DFT results

Compound & System & Method & Remark & Result \\
\hline
amorphous WO3 with 4.1 OH per nm² (a model of tungsten's native oxide), carrying the product of O-H* + Ru(EtCp)2 → O-Ru(EtCp)* + EtCpH & H2 adsorbed, A = 1.46 nm² per cell & transition-state theory on rev-vdW-DF2//r²SCAN+rVV10 & not checked against measurements; one patch of a glass that a learned potential made & activation energy of non-dissociative desorption at 250 °C (Arrhenius) 0.24 eV; log10 of the rate constant for non-dissociative desorption in s⁻¹ at 150 °C 12.4; log10 of the rate constant for non-dissociative desorption in s⁻¹ at 250 °C 13.0 \\
amorphous In-Ga-Zn-O (In:Ga:Zn = 1:3:2) & Ga atom (neighbours O at 1.86, 1.87, 1.92 and 1.96 Å; nearest metal Ga at 2.87 Å; 2.26 Å from the defect) at an O vacancy (charge +2; the missing O was bonded to 1 In and 2 Ga; nearest metals Ga at 2.3 Å, In at 2.3 Å, Ga at 2.8 Å, Ga at 3.2 Å and Ga at 3.2 Å) & HSE06 ΔSCF on r²SCAN geometries & not checked against measurements; a learned potential made the glass; without the cell's charged background, about 0.2 eV higher per unit of positive charge & ΔE$_{B}$(Ga 2p) with respect to the pristine-film Ga average 0.93 eV \\